compound; symmetry; case; functional; remark; substitution energy [eV]
hafnium iridium nickel silicide Hf2IrNi3Si4; P-4m2; Zr(Hf), 1 in every 8 substituted; r2SCAN meta-GGA; -; -0.4
Sc5InAl2; I4/mcm; Ti substituting for Sc (6-fold site), 1 in 20; HSE06 hybrid DFT; -; 0.6
Ga6Te5Se; -; Sn(Ga) (site 2 of 6) in a sheet, 1 in every 18 substituted; r²SCAN+D3(BJ)-ATM; doubtful; 1.2
Na3Sn2F6Cl; R-3c; Pb(Na) (site 2 of 2), 1 in every 6 substituted; DFT (PBEsol); -; 3.2
scandium titanium rhodium boride Sc2TiRh5B2; P4/mbm; La(Sc), 1 in every 8 substituted; r2SCAN meta-GGA; -; 2.0
CaCu2As2; Cmme; Zn substituting for Cu (5-fold site), 1 in 12; HSE06 hybrid DFT; -; 0.1
Lu2Si2O7; P2_1/m; P(O) (site 5 of 5), 1 in every 28 substituted; MACE-MPA-0 (machine-learned potential); -; 7.8
In2Ga4As5Sb; C2; P(As) (site 1 of 3), 1 in every 10 substituted; HSE06 hybrid DFT; doubtful: it includes the strain energy of another functional's geometry; 0.1
LaRh6Ge3As; P-6m2; Zn(Ge), 1 in every 9 substituted; DFT (PBEsol); doubtful; 1.1
MgHgZn2Te4; I-4; Ga substituting for Zn (site 1 of 2), 1 in 8; DFT-LDA; doubtful: it includes the strain energy of another functional's geometry; 0.7
barium lanthanum tantalum oxide Ba2LaTaO6; R-3; Li(Ta), 1 in every 4 substituted; N12; doubtful: it includes the strain energy of another functional's geometry; 12.3
MnP-type PdSi; Pnma; Pt(Pd), 1 in every 16 substituted; HSE06 hybrid DFT; -; -0.4
Ag2CuAl2; R3m; Ni substituting for Cu, 1 in 7; r²SCAN+rVV10; -; -0.2
MoP2; Cmc21; Y substituting for Mo, 1 in 12; DFT (PBEsol); -; 1.1
intermetallic BaPtBi; P-6m2; Cs(Ba), 1 in every 8 substituted; DFT (PBEsol); -; 2.0
platinum telluride Pt2Te3; C2/m; Ga(Pt) (next to 3 Pt and 3 Te), 1 in every 12 substituted; optB88-vdW; doubtful: it includes the strain energy of another functional's geometry; 0.5